Computed values

RhPt (space group R-3m) by r²SCAN → bulk modulus 278 GPa
Ca2GeSe3 (space group Cm) by r2SCAN+rVV10 → bulk modulus 44 GPa
FeSbO3 (space group Pnma) by r2SCAN+U → bulk modulus 154 GPa
TiV2Cu (space group P4/nmm) by r²SCAN → bulk modulus 129 GPa